Task: estimate the PBE+D3(BJ) result for tungsten-site indium (next to 6 S) in ordered WS1.5Se0.5 in P3m1 (1 in 8).
Answer: lattice constant a 3.260 Å, lattice constant c 12.14 Å, mean distance from the doped site to its 6 nearest neighbours 2.552 Å and change in volume per atom 3.514 %

Task: estimate the r2SCAN meta-GGA result for germanium-site antimony (site 6 of 11) in Ge11Si3 in P1 (1 in 22).
Answer: lattice constant a 4.022 Å, lattice constant b 6.956 Å, lattice constant c 11.96 Å, mean distance from the doped site to its 4 nearest neighbours 2.643 Å and change in volume per atom 2.799 %

Q: What does DFT (PBE) give for La4BiSb in I4mm?
A: The lattice constant a is 4.690 Å, the lattice constant c is 18.40 Å, the density is 7.274 g/cm³, the mean distance to the nearest neighbour is 3.348 Å and the shortest distance between two atoms is 3.316 Å.

Q: What does DFT (PBEsol) give for Cd substituting for Sn in Au5Sn in R32 (1 in 4)?
A: The lattice constant a is 5.051 Å, the lattice constant c is 14.45 Å, the mean distance from the doped site to its 12 nearest neighbours is 2.916 Å and the change in volume per atom is -0.628 %.